DFT results

## niobium pentoxide (P2/m), -2% uniaxial strain along [010]
PBE results
electron effective mass m*: 0.75 m0
experiment: Nb2O5 (α): electron mass = 4 m_e (oxygen-deficient, n-type, Seebeck effect)

## cubic CaZrO3 (Pm-3m), on the lattice of SrZrO3
PBE results
electron effective mass m*: 0.54 m0

## InAlSe₃ (Cm)
revPBE+D3(BJ) results
electron effective mass m*: 0.14 m0

## ordered W₀.₂₅Mo₀.₇₅Te₂ (P-6m2)
LDA results
electron effective mass m*: 0.53 m0

## Li2InBiS4 (C2/m)
vdW-DF results
remark: doubtful
electron effective mass m*: 0.73 m0

## indium fluoride (R-3c)
rSCAN results
electron effective mass m*: 0.50 m0

## PbSn₃O₄ (Cm)
LDA results
electron effective mass m*: 0.27 m0

## KYHf₂O₆ (Amm2)
PBEsol results
remark: doubtful
electron effective mass m*: 1.26 m0

## Li2GeMoO6 (R-3), at 4 GPa
optB88-vdW results
remark: doubtful
electron effective mass m*: 1.57 m0

## Bi₄O₄TeSe (Cmmm)
r2SCAN results
electron effective mass m*: 0.16 m0

## CdMg6Se3Te4 (R3m)
LDA results
electron effective mass m*: 0.16 m0

## ordered Mg₁.₅Zn₁.₅WN₄ (Pm), +1.5% biaxial strain in the (001) plane
PBE results
electron effective mass m*: 1.15 m0